Computed values

We ran evGW@r2SCAN on monoclinic Bi4Te4SeS in P2/m, no. 10 and found that its calculated direct gap Eg,dir is 0.701 eV. We ran r2SCAN+rVV10 on In2B2N3P in R3m and found that its lattice parameter a is 2.871 Å, its lattice constant c is 39.56 Å, its volumetric mass density is 5.721 g/cm^3 and its mean nearest-neighbour distance is 1.810 Å.